Simulation summary

Formula & System & Method & Remark & Net spin moment (charge state -1) [μB] & Length of the S atom's shortest bond, to Si (charge state -1) [Å] & Intrinsic atomic orbital (IAO) charge of the S atom (charge state -1) [e] \\
\hline
a Si dangling bond (backed by three O) with added S near the interface of SiO2 on the polar faces of 4H-SiC & 4.6 Å into the amorphous SiO2 from interface 1, the Si face, (0001), of 4H-SiC against SiO2 & HSE06 & one site in one model & 0.00 & 1.987 & -0.75 \\